Computed values

Formula, System, Functional, Nearest surface Si distance from adsorbate Rh [angstrom], Shortest bond from adsorbate Rh to surface Rh [angstrom], Internal Rh-C bond length of the adsorbate [angstrom], Internal C-O bond length of the adsorbate [angstrom]
Rh(CO) adsorbed on Si-terminated MnP-type RhSi(011) (axes b < a < c) precovered with 2.5 Cl per nm², 1.58 nm² cell, rev-vdW-DF2, 2.28, 2.71, 1.87, 1.15